At the r²SCAN level, Sc5SiS4 [I4/m] shows an a of 8.341 angstrom and a cell parameter along the c axis of 5.259 angstrom. At the CAM-B3LYP level, a P dopant on a Mg site (P_Mg) in calcium titanate-type magnesium aluminate (1 in 10) shows a calculated largest gap near EF of 6.013 eV, a calculated HOMO-LUMO gap of 6.013 eV, a total magnetization of the cell of 1 Bohr magnetons and a maximum local spin moment of 0.273 Bohr magnetons. According to r²SCAN, the SrScPd2Al (100) surface [I-4m2] (6.4 Å film) has a γ_surf of 1.10 J/m². At the HLE16 level, a neutral Sr-site vacancy (V_Sr) in Sr3Ca3As4P2 [P-62m] (36-atom cell) (remark: doubtful: the moment doesn't fit the electron count, so bands are partly filled on this k-mesh) shows a calculated largest gap near EF of 0.587 eV and a calculated HOMO-LUMO gap of 0.000 eV. At the optPBE-vdW level, an As dopant on a S site (As_S) (site 3 of 3) in Hf2PtS6 [P-3m1] (1 in 24) shows a substitution energy of 2.92 eV. At the HSE06 level, the Y5P4Sb (11-20) surface [R-3m] (8.0 Å film) (remark: doubtful) shows a conduction band minimum below the vacuum level of 3.60 eV. At the HSE06 level, the Ba2AgCu (010) surface [P21/m] (6.9 Å film) shows a DOS within ~0.2 eV of EF of 0.642 states/eV per atom. According to HSE06, a Ni dopant on an Ag site (Ni_Ag) (5-fold site) in silver hydrogen phosphate [P3112] (1 in 6) (remark: doubtful: it includes the strain energy of another functional's geometry) has a substitution energy of -0.58 eV. According to HLE16, RbLiRhF6 [P312] has a maximum local spin moment of 0.713 Bohr magnetons. According to MACE-MPA-0 (machine-learned potential), a Sr dopant on a K site (Sr_K) (site 2 of 2) in K2CaHfSe4 [P2/m] (1 in 8) has a substitution energy of -1.36 eV. According to SG4, a (110) slab of PdCu4Zn5 (about 8 Å thick, with Cd for the outermost Zn) (remark: doubtful) has a DOS within ~0.2 eV of EF of 0.389 states/eV per atom. According to LDA, the (001) surface of ZnSi2O5 [Cmcm] (4.9 Å film) has a VBM depth below vacuum of 7.39 eV. According to GAM, Co3Pt3Ni [R3m] has a total magnetic moment per atom of 1.04 μB/atom. At the HSE06 level, a neutral Mn interstitial in Zr6MnSi2 [P31m] (27-atom cell) shows a DOS within ~0.4 eV of EF of 0.587 states/eV per atom. According to r²SCAN, a neutral vanadium-site vacancy (v_V) in Hf2V3Rh [R-3m] (24-atom cell) has a DOS within ~0.4 eV of EF of 0.977 states/eV per atom. At the r²SCAN level, a K dopant on a La site (K_La) (3-fold site) in La5Pt2Sn [Fmmm] (1 in 20) shows a DOS within ~0.4 eV of EF of 0.926 states/eV per atom.